pristine RuAl(110), I atom (bonded to Si, and to 2 Ru and Al of the surface; one of 2 alike) of intact adsorbed SiI4, θ = 1.00 nm⁻² | r2SCAN+rVV10 (remark: at best metastable, as a reacted form is lower) | I–Si bond length 2.83 Å | adsorbate–surface I–Ru bond length 2.75 Å | adsorbate–surface I–Al bond length 2.84 Å | z coordinate relative to the highest non-hydrogen atom of the slab without adsorbate 2.3 Å
half-Heusler MgPdSb (F$\bar{4}$3m, No. 216), monocrystalline, zero surface specularity, mean over crystallographic orientations | r2SCAN with spin–orbit coupling + a Boltzmann size-effect model (remark: not checked against measurements; its bulk resistivity comes from a calculation that missed its lab check) | 295 K resistivity of a square nanowire, 5 nm × 5 nm cross-section 34.4 μΩ·cm | 295 K resistivity of a square nanowire, 10 nm × 10 nm cross-section 22.5 μΩ·cm | 295 K resistivity of a square nanowire, 20 nm × 20 nm cross-section 16.5 μΩ·cm | 295 K resistivity of a square nanowire, 50 nm × 50 nm cross-section 13.0 μΩ·cm
gas-phase dipolar dissociation e⁻ + InF$_2$(NH$_2$) → InF$_2$⁻ + NH$_2$⁺ + e⁻ | ωB97M-V//ωB97X-D3(BJ) (remark: not checked against measurements) | thermodynamic threshold energy at 0 K 10.85 eV
gaseous Ta(NtBu)(NEt2), name: (tert-butylimido)(diethylamido)tantalum | binary-encounter-Bethe (BEB) theory on Hartree-Fock orbitals with an ωB97M-V threshold (remark: not checked against measurements; Hartree-Fock's electronic state may differ from DFT's) | maximum of the total ionization cross section σ$_{ion}$(E) for electron collisions 30.5 Å² | peak position of the electron-impact ionization cross section 73 eV
Al(CH$_2$CHCH$_2$)(CH$_3$)$_2$ on the Al/Ir-terminated (110) surface of IrAl | RPBE//rev-vdW-DF2 (remark: the same calculation in rev-vdW-DF2 missed its lab check; some starts fell apart, so it may be short-lived) | E$_{ad}$ (negative = bound) -1.31 eV | formation energy referenced to solid Al and gas-phase CH$_4$ and H$_2$ 3.73 eV
an O vacancy with Mg in place of Hf beside it near the interface of amorphous HfO2 on amorphous InGaZnO4, 0.0 Å into the amorphous HfO2 from interface 1 | HSE06 (remark: one site in one model; shallow levels aren't counted; includes a wider rearrangement of the stack) | stable defect charge from VBM to CBM of amorphous InGaZnO$_4$ 0.00 e
Cu (Fm$\bar{3}$m, No. 225), Si_Cu–Cl_Cu defect pair, 108 atoms in the defect-free supercell | PBEsol on rescaled r2SCAN geometries (remark: the same calculation in r2SCAN missed its lab check on indium's pairs in Cu and Ag) | E$_b$ of the most stable configuration found (E$_b$ > 0 for attraction) 0.057 eV
F-atom loss on electron ionization of gaseous RuF3(OH) (products: RuF2(OH)⁺ + F + 2 e⁻) | CCSD(T)//ωB97X-D3(BJ) (remark: not checked against measurements; a ground state's spin is unsure) | thermodynamic threshold energy at 0 K 13.25 eV